Simulation summary

crystal; case; theory; remark; ⁹¹Zr anisotropic hyperfine coupling constant b (A∥ = a + 2b) [MHz]
m-zirconia; C–vacancy complex (CO–VO), charge +1, spin 1/2, on the O site with 4 Zr at a mean 2.21 Å and the O site with 3 Zr at a mean 2.09 Å, about C1 symmetry, nucleus: Zr with 6 O at 2.07 to 2.24 Å and 1 C at 2.38 Å, 2.38 Å from the atom with the most spin; PBEsol on HSE06 geometries; "this charge is never the stable one; the isotropic part lacks core polarization"; -11.5